HSE06 predicts that the trigonal HfSc3C2Sb2 (11-20) surface (P3m1) (8.4 Å thick) has a calculated Eg of 0.00 eV.